Ga6Te2Se3S, 2D sheet; rSCAN (remark: doubtful: it includes the strain energy of another functional's geometry); mixing energy relative to isostructural Ga3TeSe2 and Ga3TeS2 sheets 0.880 meV per atom
ZnSiN2 (11-20) surface in R3m, #160, 7.6 Å thick; vdW-DF-cx; ionization energy 5.5 eV
w-BN in P63mc, (10-10) surface, 11.0 Å film; MS2; ionization energy 6.6 eV
thortveitite-type Sc2Si2O7 (110) surface, 5.1 Å thick; DFT-LDA (remark: doubtful: it includes the strain energy of another functional's geometry); γ_surf 1.3 J/m²
PAsO4 in Pnma, sheet, 2 layers; r2SCAN+D3(BJ) (remark: doubtful); harmonic average of the effective mass of holes over crystal directions 5.520 m₀
Y3AlN4 in P-43m, #215, neutral aluminum vacancy, 32 atoms per supercell; DFT (PBE) (remark: doubtful: the moment doesn't fit the electron count, so bands are partly filled on this k-mesh); cell spin magnetic moment 1.11 Bohr magnetons; maximum site-projected spin moment 0.085 Bohr magnetons
D022 VAl3 (100) surface, 3.8 Å thick; r2SCAN meta-GGA; DOS near EF (about ±0.2 eV) 1.060 states/eV per atom
In3GaSe2S2 in P3m1, #156, neutral indium vacancy (next to 1 In and 3 Se), 32 atoms per supercell; PBE+D3(BJ); mean outward NN displacement Δr around the defect -0.791 angstrom; maximum host-atom displacement Δr_max 1.233 angstrom
MgSn2Zn3S3Se3 in P31m; PBE+D3(BJ) (remark: doubtful); conduction-band effective mass 0.47 m₀
GaAl2Sb3 in P3m1, #156, mercury-on-aluminum substitution (site 1 of 4), Hg doping level: 6.25%; DFT (PBEsol) (remark: doubtful: the moment doesn't fit the electron count, so bands are partly filled on this k-mesh); cell spin magnetic moment 0.545 Bohr magnetons; maximum site-projected spin moment 0.045 Bohr magnetons
Cd3ZnS2Se2 in R3m, #160; DFT (PBEsol); cell length a 4.128 angstrom; cell length c 40.66 angstrom
HfZrSe4 in C2/m; DFT-LDA (remark: doubtful: it includes the strain energy of another functional's geometry); ΔHf -1.3 eV atom⁻¹
TaW (010) surface in Cmme, #67, 6.9 Å thick; r2SCAN meta-GGA; workfunction 4.9 eV
ordered Ta0.5Nb0.5N (100) surface in Imm2, #44, 10.1 Å thick; DFT (PBE) (remark: doubtful: it includes the strain energy of another functional's geometry); γ_surf 3.2 J/m²
ordered InSb0.25P0.75 in P-43m, #215; PBE+D3; V/N 29 Å^3/atom
CsKNa2Se2 in P-4m2, #115; r2SCAN meta-GGA; V/N 36 Å^3/atom